{"formula": "ScRh4B4", "sg": "P42/nmc", "xc": "r²SCAN", "imaginary dielectric function ε2 (interband only) at 3 eV": 15, "imaginary dielectric function ε2 (interband only) at 5 eV": 9.6}
{"formula": "Ni2Te3", "sg": "R-3c", "xc": "r²SCAN", "N_3d(EF) of Ni in states/(eV·Ni atom)": 0.58, "N_5s(EF) of Te in states/(eV·Te atom)": 0.036, "N_5p(EF) of Te in states/(eV·Te atom)": 0.47}
{"formula": "CeRuH4", "sg": "Cmcm", "xc": "r²SCAN", "n(Ce 5d) per atom summed over filled states": 1.8, "centroid of the occupied Ce 5d PDOS (EF = 0) [eV]": -4.69, "n(Ce 4f) per atom summed over filled states": 1.2, "centroid of the occupied Ce 4f PDOS (EF = 0) [eV]": -0.66, "n(Ru 4d) per atom summed over filled states": 7.5, "centroid of the occupied Ru 4d PDOS (EF = 0) [eV]": -3.03}
{"formula": "Rb2PbUO6", "sg": "#225", "xc": "r²SCAN + SOC", "energy separation of the spin-split valence bands [meV]": 0.00, "valence-band linear Rashba/Dresselhaus spin-splitting coefficient [eV Å]": 0.00, "SOC-induced conduction-band spin splitting [meV]": 0.00, "SOC-induced spin-splitting parameter α (conduction band) [eV Å]": 0.00}
{"formula": "NaBaCdAs2", "sg": "#12", "xc": "r²SCAN+rVV10", "energy above the ground-state hull [meV per atom]": 55, "E_coh [eV/atom]": 2.95, "ρ_calc [g/cc]": 5.09}
{"formula": "Ba4Pd", "sg": "#139", "xc": "r²SCAN+rVV10", "σ_abs/V for a small spherical nanoparticle in water at λ = 400–700 nm [μm²/μm³]": 42, "σ_abs/V for a small spherical nanoparticle in water at λ = 700–1350 nm [μm²/μm³]": 9.0}
{"formula": "RbAuCl2", "sg": "#166", "xc": "r²SCAN+rVV10 shifted to the HSE06 gap", "refractive index perpendicular to the c axis at 589 nm": 1.54, "real part of the refractive index for E ∥ c at 589 nm": 1.71}
{"formula": "TaMo4", "sg": "#139", "xc": "r²SCAN", "electronic density of states N(EF) with SO coupling [per eV per atom]": 0.37}
{"formula": "Y2CoRhGa4", "sg": "#38", "xc": "r²SCAN", "incompressibility [GPa]": 98}
{"formula": "NaRa4Sb3O12", "sg": "#229", "xc": "r²SCAN", "formation energy [eV/atom]": -2.29}
{"formula": "Pt5S4", "sg": "#14", "xc": "r²SCAN", "C44 [GPa]": 73.7, "C55 [GPa]": 49.7, "C66 [GPa]": 123, "C15 [GPa]": 2.1, "C25 [GPa]": 5.4, "C35 [GPa]": 2.2}
{"formula": "Sr2RhHfO6", "sg": "C2/m", "xc": "r²SCAN", "N_4d(EF) of Sr in states/(eV·Sr atom)": 0.048, "N_4d(EF) of Rh in states/(eV·Rh atom)": 2.08, "N_5d(EF) of Hf in states/(eV·Hf atom)": 0.026, "N_2p(EF) of O in states/(eV·O atom)": 0.26}
{"formula": "PdCrO4", "sg": "#15", "xc": "r²SCAN", "energy spacing of the two uppermost valence bands [eV]": 0.00}
{"formula": "Ca2Ga2Al", "sg": "#12", "xc": "r²SCAN", "formation energy [eV/atom]": -0.51}
{"formula": "CuC6H8O4·2H2O", "sg": "P-1", "xc": "r²SCAN+rVV10", "n(Cu 3d) per atom summed over filled states": 9.2, "centroid of the occupied Cu 3d PDOS (E_VBM = 0) [eV]": -1.97, "n(H 1s) per atom summed over filled states": 0.6, "centroid of the occupied H 1s PDOS (E_VBM = 0) [eV]": -5.45, "n(C 2p) per atom summed over filled states": 2.7, "centroid of the occupied C 2p PDOS (E_VBM = 0) [eV]": -4.80}
{"formula": "Y2CoCu3Ga4", "sg": "#115", "xc": "r²SCAN", "C11 [GPa]": 171, "C12 [GPa]": 50.9, "C13 [GPa]": 84.0, "C33 [GPa]": 160, "C44 [GPa]": 57.3, "C66 [GPa]": 48.2}
{"formula": "TiRhAl", "sg": "P-62m", "xc": "r²SCAN", "DOS at the Fermi level [per eV per atom]": 0.32}
{"formula": "Sc5CS5", "sg": "#12", "xc": "r²SCAN", "DOS at the Fermi level [per eV per atom]": 0.21}
{"formula": "C8H16BaN4O9S2", "sg": "#2", "xc": "r²SCAN+rVV10", "electron effective mass me* at 16° to [01−1] [m_0]": 23, "electron effective mass me* at 7° to [111] [m_0]": 35}
{"formula": "KTP-type TlTiO(PO4)", "xc": "r²SCAN shifted to the HSE06 gap", "direct absorption edge (α = 1 μm⁻¹) [eV]": 4.09, "theoretical onset energy in excess of the band gap Eg [eV]": 0.14, "direct absorption edge (α = 10 μm⁻¹) [eV]": 4.23, "absorption coefficient at 589 nm from direct transitions [per μm]": 0.00, "theoretical maximum power conversion efficiency of a 0.5 μm thick solar cell from direct absorption [%]": 0.0}
{"formula": "CsYbCoO3", "sg": "Cmcm", "xc": "HSE06", "theoretical smallest valence-to-conduction band separation at the same k-point [eV]": 3.53}
{"formula": "Sr5Bi2OS", "sg": "P4/mmm", "xc": "r²SCAN shifted to the HSE06 gap + SOC", "theoretical onset energy in excess of the band gap Eg [eV]": 0.13, "direct absorption edge (α = 10 μm⁻¹) [eV]": 2.11, "absorption coefficient at 589 nm from direct transitions [per μm]": 9.8, "theoretical maximum power conversion efficiency of a 0.5 μm thick solar cell from direct absorption [%]": 26.7}
{"formula": "AlTa4S8", "sg": "F-43m", "xc": "r²SCAN", "imaginary dielectric function ε2 (interband only) at 3 eV": 8.4, "imaginary dielectric function ε2 (interband only) at 5 eV": 6.7}
{"formula": "Y3Zr4", "sg": "#176", "xc": "r²SCAN", "EFG Vzz (Y) [×10²¹ V/m²]": 8.14, "EFG asymmetry parameter η at the Y site": 0.10}
{"formula": "NaTl2AsF6", "sg": "#225", "xc": "r²SCAN", "n(Tl 6s) per atom summed over filled states": 1.9, "centroid of the occupied Tl 6s PDOS (E_VBM = 0) [eV]": -2.94, "n(Tl 6p) per atom summed over filled states": 0.4, "centroid of the occupied Tl 6p PDOS (E_VBM = 0) [eV]": -3.87, "n(As 4s) per atom summed over filled states": 1.8, "centroid of the occupied As 4s PDOS (E_VBM = 0) [eV]": -7.21}
{"formula": "Na3VO2S2", "sg": "#61", "xc": "r²SCAN", "mean Bader basin volume V_Bader of Na [Å3]": 9.3, "mean Bader basin volume V_Bader of V [Å3]": 8.7, "mean Bader basin volume V_Bader of O [Å3]": 19.1, "mean Bader basin volume V_Bader of S [Å3]": 37.9}
{"formula": "CuMnSnSe4", "sg": "#74", "xc": "r²SCAN", "N_3d(EF) of Cu in states/(eV·Cu atom)": 0.20, "N_3d(EF) of Mn in states/(eV·Mn atom)": 0.38, "N_5s(EF) of Sn in states/(eV·Sn atom)": 0.069, "N_5p(EF) of Sn in states/(eV·Sn atom)": 0.026, "N_4p(EF) of Se in states/(eV·Se atom)": 0.31}
{"formula": "CoO2H", "sg": "R-3m", "xc": "r²SCAN+U shifted to the HSE06 gap", "long-wavelength refractive index": 2.20, "high-frequency dielectric constant ε∞": 4.84, "refractive index at a wavelength of 589 nm": 2.28, "zero-frequency electronic birefringence Δn(0)": 0.043, "refractive-index anisotropy at 589 nm": 0.049, "νd": 21}
{"formula": "RhIr(BO3)2", "sg": "R-3", "xc": "HSE06", "theoretical smallest valence-to-conduction band separation at the same k-point [eV]": 3.04, "theoretical band-gap energy (incl. SOC) [eV]": 2.91, "theoretical direct band gap with SOC [eV]": 2.91}
{"formula": "TeSe2", "sg": "#5", "xc": "r²SCAN + SOC", "energy separation of the spin-split valence bands [meV]": 210, "SOC-induced conduction-band spin splitting [meV]": 11}
{"formula": "V3MnAl2", "sg": "P4mm", "xc": "r²SCAN", "DOS at the Fermi level [per eV per atom]": 0.37}
{"formula": "CoAl2Cl8", "sg": "C2/c", "xc": "r²SCAN+U+rVV10", "valence-band separation Ev1 − Ev2 within the VBM spin channel [eV]": 0.01}